DFT results

We ran HSE06 on a sheet of GeSb2Te4 (Pbam) (1 layer) and found that its theoretical direct gap Eg,dir is 1.333 eV.